Calculations on TlRu2VO8 [C2] with r2SCAN yield a density of 5.72 g/cm³ and a cohesive energy of 4.94 eV/atom.